Simulation summary

Q: What does r2SCAN+rVV10 give for Hf(OtBu)4 adsorbed on Ru(0001), with a full layer of H in fcc hollows (adsorbed without dissociation, 0.63/nm²)?
A: The deformation energy of the surface is 0.00 eV, the deformation energy of the adsorbate is 0.01 eV, the interaction energy of the deformed adsorbate and surface is -1.04 eV and the nonlocal dispersion term of the adsorption energy is -0.90 eV.

Task: estimate the harmonic transition-state theory on RPBE//rev-vdW-DF2 result for the reaction Ir(MeCp)(cod)* → Ir(cyclo[CCH2CH2CHCHCH2CH2CH])(MeCp)* + H* on Ir(111) precovered with 0.6 (MeCp) per nm² (1.61 nm² cell, cod: 1,5-cyclooctadiene) (remark: any barrier to entering the layer is left out; may be too fast, as any rise to the separated fragments isn't counted).
Answer: log10 of the reaction probability per collision from the gas (300 °C, if the layer doesn't block it) -26.4

Task: estimate the r2SCAN-D4//ωB97X-D3(BJ) result for the electron-induced heterolysis ZrCl₃(NH₂) → ZrCl₃⁺ + NH₂⁻ in the gas phase (remark: not checked against measurements).
Answer: thermochemical threshold energy at 0 K 11.36 eV

Q: What does HSE06 hybrid DFT give for a Zr_{La} center in hexagonal La₂O₃ in P3̄m1, #164 (spin state with total moment 0 μB for defect charge +1 and 1 μB for defect charge 0, metastable form of the defect at charge +1) (remark: the host also self-traps holes; such values missed their lab check)?
A: The emission width at 0 K (hole capture at charge 0) is 0.49 eV.

Q: What does HSE06 on r2SCAN geometries give for an O atom (bonded to 3 In at 2.08 to 2.16 Å) in amorphous In-Ga-Zn-O (In:Ga:Zn = 3:1:1) (pristine structure from quench run 3) (remark: such values missed their lab check; a learned potential made the glass)?
A: The quadrupole coupling C_Q of ¹⁷O is 5.58 MHz.

Task: estimate the r2SCAN+rVV10//rev-vdW-DF2 result for the conversion of adsorbed CH₃NC(CH₃)(O)NCH₃ and adsorbed oxygen into adsorbed CH₃NC(CH₃)(O)NCH₂ and adsorbed OH on Co(0001) (remark: not checked against measurements).
Answer: reaction energy (each species adsorbed separately) -0.18 eV

Q: What does ωB97M-V/SMD//B3LYP-D4 with no outer waters give for aqueous [Cu(NH3)4]⁺ (tetrahedral, singlet)?
A: The HOMO energy is -7.774 eV, the LUMO energy (may be a diffuse state) is 0.833 eV, the continuum solvation energy is -204.4 kJ/mol and the dipole moment (about the center of mass) is 0.02 D.

Task: estimate the r2SCAN meta-GGA result for the 12 O atoms (those within 4 Å of the defect) at an O vacancy holding one H (charge +1; as H on metal; the missing O was bonded to 1 In and 2 Ga; nearest metals Ga at 1.8 Å, In at 2.0 Å, Ga at 2.7 Å, Ga at 3.0 Å and In at 3.2 Å) in amorphous In-Ga oxide (In:Ga = 1:1) (remark: not checked against measurements; a learned potential made the glass; without the cell's charged background, about 0.2 eV higher per unit of positive charge).
Answer: mean initial-state O 1s binding-energy shift (relative to the same atoms without the defect) 0.01 eV

Q: What does RPBE give for S substituting for Ti at the metastable form of the coincidence interface of C54 TiSi2(001) with N-terminated wurtzite AlN(000-1) (one solute atom per 0.79 nm², matched at 4:9 surface cells, rotated by 0.1°, AlN strained by 2.5% and 1.9%, with a the shortest axis and c the longest) (remark: the same calculation in r2SCAN missed its lab check; an idealized interface, with no sites tried inside the AlN; the clean interface may be only metastable; the fracture surfaces are metastable; the conductor would break within itself first)?
A: The Rice-Wang change in the work of separation per solute atom (negative if embrittling) (solute on the TiSi2 fracture surface) is -1.36 eV.

Q: What does transition-state theory on ωB97M-V//r2SCAN+rVV10 give for the reaction Ru(CO)3(tmm·H)* + H2 → RuH(CO)3* + tmm·H2 on hydroxylated monoclinic ZrO2(-111), with 4.5 bridging OH per nm², carrying the product of O-H* + Ru(tmm)(CO)3 → O-Ru(CO)3(tmm·H)* (1.33 nm² cell, gas at 10 Pa) (remark: not checked against measurements; with estimated vibrations)?
A: The log10 of the net rate per site in s⁻¹, ignoring competing reactions (150 °C) is -13.4, the log10 of the net rate per site in s⁻¹, ignoring competing reactions (250 °C) is -10.4, the log10 of the net rate per site in s⁻¹, ignoring competing reactions (350 °C) is -8.3 and the log10 of the net rate per site in s⁻¹, ignoring competing reactions (450 °C) is -6.8.

Task: estimate the PBE0-D3(BJ) result for the gas-phase reaction GeHMe3 → GeHMe2 + Me.
Answer: Ge-C distance to the leaving ligand in the reactant 1.950 Å, total Wiberg-Mayer bond order to the leaving ligand 0.93, relaxed force constant of the bond that breaks 259 N/m, Bader charge on the leaving ligand in the reactant -0.39 e and electronic dissociation energy to unrelaxed fragments 376 kJ/mol

Task: estimate the HSE06 ΔSCF on r2SCAN+rVV10 geometries result for an O atom (in OH; bonded to H, and to Si of the surface) of reacted OH (bonded to the surface, from which CH3 came loose) on amorphous SiO₂ surface at a coverage of 4.1 Si-CH₃ groups per nm² (adsorbed at a surface density of 0.69 × 10¹⁴ per cm²) (remark: not checked against measurements; one small patch, and a learned potential made the glass; other products may be lower).
Answer: core-level O 1s binding-energy shift (relative to O bonded to 2 H in gaseous H2O) -2.18 eV

Q: What does CCSD(T)//ωB97X-D3(BJ) give for the electron-attachment-induced cleavage of vapor-phase InI₃ into neutral InI₂ and the atomic iodine anion (remark: not checked against measurements)?
A: The thermochemical threshold energy at 0 K is -0.41 eV.

Q: What does ωB97M-V/SMD//B3LYP-D4 give for Si–N bond cleavage in SiF₃-NHSiH₃ (a silicon nitride cluster model) by OH⁻ with N(CH₃)₄⁺ in aqueous solution (associative reaction path, 1 M etchant as a preformed complex, 3 added explicit waters) (remark: this method missed its lab check)?
A: The electronic energy of the third intermediate relative to the separated reactants (adduct) is -117.5 kJ/mol, the electronic energy of the fourth transition state relative to the separated reactants (Si-N breaks) is -116.4 kJ/mol and the electronic energy of the product complex relative to the separated reactants is -175.7 kJ/mol.

Task: estimate the LAK on r2SCAN geometries result for an In atom (bonded to 5 O and 1 H; to 6 O without the defect; 1.97 Å from the defect) at an O vacancy holding one H (charge +1; as H on metal; the missing O was bonded to 2 In and 1 Ga; nearest metals Ga at 1.7 Å, In at 2.2 Å, In at 2.3 Å, Zn at 2.7 Å and Zn at 3.5 Å) in amorphous In-Ga-Zn-O (In:Ga:Zn = 4:2:3) (remark: such values missed their lab check, which had only other elements; a learned potential made the glass).
Answer: quadrupole coupling C_Q of ¹¹⁵In 155 MHz

Q: What does HSE06 (relaxed in HSE06) give for O interstitial defect in amorphous In₂O₃ (where, in charge state 0, a peroxide bond joins an O with 2.16 and 2.22 Å bonds to In and an O with 2.11, 2.33 and 2.53 Å bonds to In) (remark: a learned potential made the glass; not checked against measurements, and a related check on crystals missed; the RPA puts such levels lower in energy; one site in one model)?
A: The transition level below conduction band (0/-2) is 0.32 eV.

Task: estimate the rev-vdW-DF2 result for CH2CC adsorbed on Mo(110) (remark: this method missed its lab check).
Answer: formation energy (against CH4(g) and H2(g)) 2.33 eV

Q: What does B2GP-PLYP-D3(BJ)//ωB97X-D3(BJ) give for the gas-phase dissociative electron attachment e⁻ + tBuNHNH2 → CH3C(CH2)(CH3)NHNH2 + H⁻ (parent molecule: tert-butylhydrazine) (remark: not checked against measurements)?
A: The thermochemical threshold energy at 0 K is 3.72 eV.

Task: estimate the scalar-relativistic ωB97M-V result for a neutral Zr atom interacting with a neutral Ba atom in vacuum (ΔE = E_pair − ΣE_atom, lowest electronic state identified) (remark: not checked against measurements).
Answer: interaction energy (1.4 Å apart) 59.20 eV, interaction energy (1.5 Å apart) 39.97 eV, interaction energy (1.6 Å apart) 26.94 eV, interaction energy (1.8 Å apart) 11.90 eV, interaction energy (2 Å apart) 4.621 eV and interaction energy (2.2 Å apart) 1.345 eV

Task: estimate the r2SCAN+rVV10//rev-vdW-DF2 result for the reaction SiOC(CH3)(CHC(CH3)(O))* → acac* + Si* on Ni(111) (acac: acetylacetonate) (remark: not checked against measurements).
Answer: reaction energy (each species adsorbed separately) 0.17 eV

Q: What does PBE0-D3(BJ)//ωB97X-D3(BJ) give for the gas-phase dissociation Si(NMe2)2 → Si(NMe2) + NMe2 (remark: not checked against measurements)?
A: The bond dissociation energy at 0 K is 3.37 eV.

Task: estimate the HSE06+D3(BJ)//r2SCAN+rVV10 result for the Mn monomer on monolayer WSe₂ (adsorption only, no surface reaction) (remark: the same calculation in r2SCAN+rVV10 missed its lab check).
Answer: binding energy against the free atom (positive if bound) 0.44 eV

Task: estimate the r2SCAN + Landauer transport result for the (303̄2)[12̄10] symmetric tilt GB in hcp Os (remark: this method missed its lab check; may not be converged).
Answer: specific resistance 1.01 fΩ m², mean electron reflection probability 55.9 % and Landauer conductance per area 0.5557 ×10¹⁵ S/m²

Q: What does r2SCAN+rVV10 give for tetragonal (P42/nmc) ZrO2 with Sn on 6.25% of the cation sites (stress-free, one quasi-random Zr30Sn2O64 cell)?
A: The volume per cation site is 33.70 Å³.

Task: estimate the B3LYP-D4/C-PCM result for the aqueous cleavage of the Si-F bond of Si(OH)3-F by water (helped by H3PO4) (3 further explicit waters, etchant at 1 mol/L, associative path) (remark: this method missed its lab check).
Answer: Gibbs energy rise at 25 °C (between the two points that set ωB97M-V's barrier) 65.4 kJ/mol

Q: What does harmonic transition-state theory on rev-vdW-DF2 give for *WBr₂ → *WBr + *Br over W(110) (remark: this method missed its lab check on barriers)?
A: The log10 of the forward rate constant in s⁻¹ (200 °C) is 7.9, the log10 of the forward rate constant in s⁻¹ (300 °C) is 8.7, the log10 of the forward rate constant in s⁻¹ (400 °C) is 9.3 and the log10 of the backward rate constant in s⁻¹ (300 °C, per site at unit coverages) is 8.8.

Task: estimate the HSE06 on r2SCAN geometries result for an O atom (bonded to 2 In and 1 Zn; 3.62 Å from the defect) at an O vacancy (charge 0; the missing O was bonded to 3 In and 1 Ga; nearest metals Ga at 1.8 Å, In at 2.0 Å, In at 2.3 Å, In at 2.6 Å and Ga at 3.6 Å) in a-InGaZnO₄ (remark: such values missed their lab check; a learned potential made the glass; it may ionize in a larger cell).
Answer: quadrupole coupling C_Q of ¹⁷O 4.06 MHz

Q: What does r2SCAN+rVV10 give for a t-Hf₀.₅Zr₀.₅O₂ (101) slab in vacuum (P42/nmc, 5 cation layers) (indexed using lattice parameters 3.6, 3.6 and 5.2 Å, alternating planes of hafnium and zirconium, uptake of 6 H₂O per 45 Å² cell on each face) (remark: not checked against measurements)?
A: The surface stress along the cell's 7.16 Å edge (positive if tensile) is -0.89 N/m, the surface stress perpendicular to the cell's 7.16 Å edge (positive if tensile) is 1.26 N/m and the magnitude of the shear surface stress along the cell's 7.16 Å edge is 0.21 N/m.

Task: estimate the B3LYP-D4/C-PCM result for the first transition state in the aqueous cleavage of the Si-Si bond of Si(SiH3)F2-SiH3 (a cluster model of silicon) by water (helped by ethylenediamine) (3 further explicit waters, etchant at 1 mol/L, associative path; at this point: Si-O forms and H transfer).
Answer: Si-Si distance (bond to the leaving group) 2.355 Å, magnitude of the imaginary frequency 603 cm-1, Si-O distance (forming bond) 1.895 Å and angle between the forming bond and the bond to the leaving group 94 degrees

Task: estimate the B2GP-PLYP-D3(BJ)//ωB97X-D3(BJ) result for the gas-phase dissociative ionization e⁻ + V(NMe2)4 → V(NMe2)3⁺ + NMe2 + 2 e⁻ (remark: not checked against measurements; spin-contaminated).
Answer: thermochemical threshold energy at 0 K 9.13 eV

Task: estimate the DFT-LDA result for rutile TiO₂ ((100) film clamped to the lattice of SnO2, space group Pnn2) (remark: not checked against measurements).
Answer: calculated band gap 2.18 eV

Task: estimate the harmonic transition-state theory on rev-vdW-DF2 result for *CH₃NHCHCH₂ → *CH₃NHCCH₂ + *H over Rh(111) (remark: this method missed its lab check on barriers).
Answer: log10 of the forward rate constant in s⁻¹ (200 °C) 8.1, log10 of the forward rate constant in s⁻¹ (300 °C) 8.9, log10 of the forward rate constant in s⁻¹ (400 °C) 9.5, log10 of the backward rate constant in s⁻¹ (300 °C, per site at unit coverages) 7.8 and log10 of the reaction probability per collision from the gas (300 °C) 0.0